At the r2SCAN with semicore states level, an O atom (bonded to 1 Ga and 2 Zn at 1.81 to 1.89 Å) in a-Ga-Zn-O (cation ratio Ga:Zn = 2:1) (pristine, quenched model 6) (remark: such values missed their lab check; a learned potential made the glass) shows a C_Q(¹⁷O) of 3.81 MHz. At the RPBE + harmonic transition-state theory on rescaled rev-vdW-DF2 geometries and vibrations level, inward migration of atomic sulfur at the (111) surface of molybdenum (areal density 1.9 S nm⁻², inward hop from the lowest-energy on-surface site to the lowest-energy site between 2.15 and 4.3 Å deep) (remark: not checked against measurements; the saddle leads to a state with a displaced host atom) shows a log10 k (k in s⁻¹) at 200 °C of -57.0, a log10 k (k in s⁻¹) at 300 °C of -44.9 and a log10 k (k in s⁻¹) at 400 °C of -36.4. According to ωB97M-V/SMD//B3LYP-D4, the breaking of the In-N bond in a cluster model of InN, InF<sub>2</sub>(H<sub>2</sub>O)-NHIn(OH)<sub>2</sub>(H<sub>2</sub>O), on reaction with HF in the aqueous phase (3 additional explicit waters, etchant concentration 1 mol/L, via initial coordination of the entering group to the metal) (remark: this method missed its lab check; includes the metal's uptake of water; the metal may hold too few waters; forms with a further bridge, which can be much lower, were left out) has a ΔG of the reactant complex vs. separated reactants (25 °C) of -72.3 kJ mol⁻¹, a relative Gibbs energy of TS1 (In-F formation, 25 °C, separated reactants taken as zero) of -47.8 kJ mol⁻¹, a G(intermediate) − G(separated reactants) at 25 °C (bond intact, new non-aqua ligand on the metal) of -86.2 kJ mol⁻¹, a Gibbs energy change from the separated reactants to transition state 2 (In–N bond scission accompanied by 2 hydrogen transfers) at 25 °C of -9.3 kJ mol⁻¹ and a relative Gibbs energy of the post-reaction complex (25 °C, separated reactants as zero) of -91.9 kJ mol⁻¹. According to DFT-r2SCAN, an O atom (bonded to 3 Ga; 2.83 Å from the defect) at an O vacancy holding one H (charge +1; as H on metal; the missing O was bonded to 3 Ga; nearest metals Ga at 1.8 Å, Ga at 2.3 Å, Ga at 3.1 Å, Zn at 3.1 Å and Ga at 3.5 Å) in amorphous Ga-Zn oxide (Ga:Zn = 5:1) (remark: such values missed their lab check; a learned potential made the glass) has a C_Q(¹⁷O) of 5.89 MHz and an EFG asymmetry parameter η of 0.10. At the r2SCAN ΔSCF level, an In atom (with a share of the trapped electrons; neighbours O at 2.14, 2.16, 2.33 and 2.48 Å; nearest metal In at 2.90 Å; 4.56 Å from the defect) at interstitial H (charge -1; as a hydroxyl; nearest metals Ga at 2.4 Å, In at 2.4 Å, In at 2.5 Å, In at 2.7 Å and In at 3.5 Å) in amorphous In-Ga oxide (In:Ga = 3:1) (remark: not checked against measurements; a learned potential made the glass; metals trap two of the electrons, and in HSE06 such forms are almost never as stable as charge +1; includes a lasting rearrangement of the glass; without the cell's charged background, about 0.2 eV higher per unit of positive charge) shows a core-electron binding energy shift ΔCEBE of In 3d from the In mean in the defect-free film of -0.14 eV. At the r2SCAN-D4//ωB97X-D3(BJ) level, the gas-phase reaction of Rh(CH<sub>2</sub>CHCH<sub>2</sub>)(CO)<sub>2</sub> with CH<sub>4</sub> giving the oxidative-addition product RhH(CH<sub>2</sub>CHCH<sub>2</sub>)(CH<sub>3</sub>)(CO)<sub>2</sub> (remark: the same calculation in ωB97M-V missed its lab check on transition metals' reaction enthalpies; a species has a lower, rearranged form) shows a heat of reaction ΔH at 298 K of 104.0 kJ mol⁻¹. At the r2SCAN+rVV10 level, 2D α-In<sub>2</sub>Se<sub>3</sub>-like AlInS<sub>2</sub>Se with the bottom-to-top atomic sequence S-Al-Se-In-S (polar start, lower cation fourfold and upper cation sixfold coordinated, relaxed) (remark: another form is lower than the polar one) shows a lattice constant of 3.782 Å. According to DFT-r2SCAN, (Sc, W):Hf<sub>0.5</sub>Zr<sub>0.5</sub>O<sub>2</sub>, antipolar orthorhombic Pbca, Sc/(all cations) = 12.5%, W/(all cations) = 6.25% (σ = 0, single SQS configuration, Hf<sub>13</sub>Zr<sub>13</sub>Sc<sub>4</sub>W<sub>2</sub>O<sub>64</sub>) (remark: not checked against measurements) has an energy relative to the polar orthorhombic Pca2_1 phase of -3.5 meV per formula unit. At the r2SCAN with semicore states level, an O atom (bonded to 4 In at 2.08 to 2.28 Å) (the lower in coupling of 2 such) in a-In<sub>2</sub>O<sub>3</sub> (pristine, quenched model 7) (remark: such values missed their lab check; a learned potential made the glass; the sign means little, as η is near 1) shows a C_Q(¹⁷O) of -2.16 MHz. According to r2SCAN with a full core hole, an O atom (neighbours Zn at 1.91 Å (which has 2 O), Zn at 2.00 Å (4 O), Zn at 2.09 Å (4 O), In at 2.24 Å (6 O); 2.84 Å from the defect) at an O vacancy (charge 0; the missing O was bonded to 1 In and 3 Zn; nearest metals Zn at 1.3 Å, Zn at 1.5 Å, Zn at 2.1 Å, In at 2.6 Å and In at 3.4 Å) in a-In-Zn-O (cation ratio In:Zn = 1:5) (1 eV smearing, energy calibration from the experimental ZnO peak position) (remark: such values missed their lab check; a learned potential made the glass; includes a lasting rearrangement of the glass) has an O K-edge XANES onset energy at σ = 0.25 Mb of 531.76 eV, a center of mass of the O K-edge XAS spectrum between 528 and 548 eV of 538.53 eV, an energy position of peak 1 of 4 in the O K-edge X-ray absorption near-edge structure of 533.9 eV, an energy of the 2nd of 4 peaks in the O K-edge XANES of 536.1 eV, an E<sub>peak</sub> (O K-edge absorption, peak 3 of 4) of 540.6 eV and a 4th peak energy in O K-XANES (of 4 peaks) of 547.0 eV. At the r2SCAN on HSE06 geometries level, Mg on Al's site next to Zr on Al's site in wurtzite AlN (P63mc) (charge -1, spin 1/2, about Cs symmetry) shows a spin population summed over all Al atoms of 0.15 electrons, a spin population summed over all Mg atoms of 0.02 electrons, a spin population summed over all N atoms of 0.23 electrons and a spin population summed over all Zr atoms of 0.61 electrons. According to DFT-r2SCAN, N substituting for O, with H added, near the a-Al<sub>2</sub>O<sub>3</sub>/a-InGaZnO<sub>4</sub> interface (distance from interface 2 into the amorphous InGaZnO<sub>4</sub>: 6.6 Å) (remark: one site in one model; the glass itself may hold the carrier; the passivant doesn't stay bonded at the defect; includes a wider rearrangement of the stack; an unsure charge correction; its depth differs with its charge; the same calculation in HSE06 missed its lab check) has a +6/0 CTL referenced to the VBM of amorphous InGaZnO<sub>4</sub> of 1.02 eV.